Simulation summary

At the hybrid DFT (HSE06) level, K2TiN2 (space group P-3m1) shows a V/N of 18.5 A^3/atom. At the BEEF-vdW level, Y3Sc3Al2N8 (space group R3m) shows a ΔEf of -1.51 eV/atom. At the AM05 level, Ti6Ge2Ta (space group P-62m) (remark: doubtful: it includes the strain energy of another functional's geometry) shows a ΔEf of -0.30 eV/atom. According to MACE-MPA-0 (machine-learned potential), MoSn3S6Se2 (space group C2/m) (remark: without LO-TO splitting) has a highest-frequency Γ mode without LO–TO splitting of 283 cm^-1.